First-principles data

1. NH₃(ad) → NH₂(ad) + H(ad) on Cp/Ir(111) (Cp precoverage 1.9 × 10¹⁴ cm⁻²), 1.61 nm² surface supercell: rev-vdW-DF2 (remark: this method missed its lab check on clean surfaces' barriers; the layer has a lower arrangement that the search missed; the clean surface's cell may differ in width) transition-state destabilization relative to the clean surface, both energies referenced to the gas (positive = less stable) 0.17 eV
2. Os–Ir pair (neutral atoms, isolated), lowest electronic state found, relative to the separated-atom limit: scalar-relativistic LDA (remark: not checked against measurements) E_int at R = 1 Å 295.3 eV
3. reconstruction of clean monoclinic HfO₂(001) in which 2 F were then put in place of O at 2.8 per nm², recoil ejection of HfF from the surface, one trajectory at a recoil energy of 21.16 eV, collective outward-normal kick to HfF including bridging ligands, 4 Hf-O, 1 Hf-F and 1 F-Hf surface bonds, Hf 1.21 Å below the highest atom, 1.06 nm² cell, 0 K, departing species defined as the kicked atoms and any ligands hanging on them, excluding any that split off: r2SCAN molecular dynamics fragment magnetic moment from atomic-sphere integration, t = 115.41 fs 0.00 μ_B, fragment magnetic moment from atomic-sphere integration, t = 140.88 fs 0.00 μ_B, fragment magnetic moment from atomic-sphere integration, t = 175.97 fs 0.00 μ_B, fragment magnetic moment from atomic-sphere integration, t = 207.69 fs 0.00 μ_B, fragment magnetic moment from atomic-sphere integration, t = 242.48 fs 0.00 μ_B
4. diamond cubic Si, Sb–Au complex (Sb(Si)–Au(Si)), charge 0, spin 1, about C3v symmetry, nucleus: Si with 4 Si at 2.34 to 2.36 Å, 5.85 Å from the atom with the most spin, mean of 3 alike: PBEsol on HSE06 geometries (remark: the ground state is unsure; the isotropic part lacks core polarization) ²⁹Si Fermi contact term -5.94 MHz, anisotropic HF interaction constant b for ²⁹Si (defined by A∥ = a + 2b) -1.41 MHz
5. clean germanium (100) surface with p(2×2) dimer buckling, band of the symmetric C-H stretch of CH3 bonded to N (5 modes per cell) at the reacting site after the step Hf(NMe2)4 → Hf(NMe2)3* + NMe2*, 1.3 nm² supercell: PBEsol (remark: another conformer than in r2SCAN+rVV10; the product may have lower forms) harmonic vibrational frequency (intensity-weighted average) 2857 cm⁻¹
6. magnesium zinc selenide MgZn₃Se₄ (P4̄3m), Ru-on-Zn substitution, ordered alloy: HSE06 zero-phonon transition energy for hole capture by the q = -1 defect 2.06 eV, Franck-Condon shift d_FC for capture of a hole by a center of charge -1 0.20 eV, average phonon energy ⟨ħω⟩ for hole trapping at a defect of charge -1 29 meV, lower bound on the Huang–Rhys factor S for hole capture in charge state -1 6.9, classical activation energy for non-radiative capture of a hole by the defect with charge -1 4.27 eV, PL band maximum ħω_max for radiative capture of a VBM hole in charge state -1 1.86 eV
7. N_Si substituent at a Si dangling-bond site with three C back-bonds near the Al₂O₃/4H-SiC(0001) interface, interface 1 (Al₂O₃ on the silicon face, (0001), of 4H-SiC), 0.9 Å into the 4H-SiC: HSE06 (remark: one site in one model) d_min of the N atom (bond to C, q = +2) 1.420 Å, Q(N) from IAO analysis, charge state +2 0.12 e
8. sinoite (Si₂N₂O), O–N complex (O(N)–N(O)), charge +1, spin 1/2, about C1 symmetry, nucleus: Si with 4 N at 1.70 to 1.72 Å, 1.7 Å from the atom with the most spin: PBEsol on HSE06 geometries (remark: the isotropic part lacks core polarization) ²⁹Si Fermi contact term 22.8 MHz, anisotropic HF interaction constant b for ²⁹Si (defined by A∥ = a + 2b) -0.89 MHz
9. the reaction HCl* → Cl* + H* on Si-terminated Mo3Si(110) precovered with 11.8 O per nm², 1.35 nm² cell: harmonic transition-state theory on r2SCAN+rVV10//rev-vdW-DF2 (remark: the same calculation in rev-vdW-DF2 missed its lab check on clean surfaces' barriers; the surface itself rearranges; an adsorbed state may be short-lived; the layer has a lower arrangement that the search missed) log10 k_f(200 °C) in s⁻¹ 5.9, log10 k_f(300 °C) in s⁻¹ 7.1, log10 k_f(400 °C) in s⁻¹ 8.0
10. α-quartz SiO₂(0001) surface with 9.7 geminal silanols/nm², band of the symmetric Si-C stretch of CH3 bonded to Si (mixed with the symmetric Si-O stretch of O bonded to two Si; one mode per cell) at the reacting site after the step O-H* + SiMe3(NMe2) → O-SiMe3* + HNMe2, 1.4 nm² supercell: r2SCAN+rVV10 (remark: not checked against measurements; the product may have lower forms; less sure, as it couples to atoms that were held) out-of-plane IR intensity per cell 1.8 km/mol
11. hydroxylated rutile SnO₂(110) with terminal OH groups at 4.7 per nm² and bridging OH groups at 4.7 per nm², S atom (in CH3O3S; bonded to 3 O and C; accepting an H bond from O) of the adsorbed product of the step OH* + MeSO3H → O3SMe* + H2O, adsorbate coverage of 0.78 per nm²: HSE06 ΔSCF on r2SCAN+rVV10 geometries (remark: its lab check passed, but had no case like this; the product may have lower forms) S 2p3/2 BE (vs. E_vac of the adsorbate-free surface, one-point calibration to experiment) 173.77 eV
12. beta-Ga₂O₃ (010) (clean surface), F atom (bonded to 2 Ga of the surface) of reacted SiF4 (split into F3Si (on Ga and O) and F (on Ga)), adsorbate coverage of 0.73 per nm²: PBEsol ΔSCF on r2SCAN+rVV10 geometries (remark: not checked against measurements; the surface is metastable, as it has a lower form; other products may be lower) F 1s XPS chemical shift referenced to the F atom bonded to Si in the free SiF₄ molecule -3.15 eV
13. cubic GaP, Cl-on-P substitution, neutral, Cl relaxed off-center, defect concentration 1 × 10²⁰ cm⁻³: r2SCAN + T-matrix and Boltzmann transport (remark: this method missed its lab check; rough, as an atom is too loosely held to be harmonic) average phonon-defect scattering rate at 0.5 THz due to force-constant changes only 0.18 ns⁻¹, average phonon-defect scattering rate at 1 THz due to force-constant changes only 4.8 ns⁻¹, average phonon-defect scattering rate at 1.5 THz due to force-constant changes only 120 ns⁻¹, average phonon-defect scattering rate at 2 THz due to force-constant changes only 140 ns⁻¹, average phonon-defect scattering rate at 3 THz due to force-constant changes only 77 ns⁻¹
14. the intermediate in the aqueous cleavage of the Si-N bond of SiH(OH)2-NHSiH3 (a cluster model of silicon nitride) by OH⁻ with N(CH3)4⁺, 3 further explicit waters, etchant at 1 mol/L, its parts already together, associative path; at this point: adduct: B3LYP-D4/C-PCM Si–N distance to the leaving group 1.746 Å
15. initially bare Nb(110), after adsorbing 13.0 N per nm², removal of one surface atom as Nb(g), 0.92 nm² cell: rev-vdW-DF2//r2SCAN+rVV10 (remark: not checked against measurements; a rebuilt layer, which a real surface needn't reach; an upper bound) energy cost of removal at the easiest site found, with any ligands abstracted from the surface 8.76 eV
16. monoclinic ZrO₂ (P2₁/c), Rh-on-Zr substitution, charge +1, spin 1, about C1 symmetry, nucleus: Rh with 6 O at 1.82 to 2.14 Å, part of the defect and with the most spin: DD-PBE0 on HSE06 geometries (remark: transition-metal guests' couplings missed their lab check; the orbital term is left out, and may be large) isotropic hyperfine constant a_iso of rhodium-103 37.2 MHz, anisotropic ¹⁰³Rh hyperfine constant b (A∥ = a + 2b) -10.5 MHz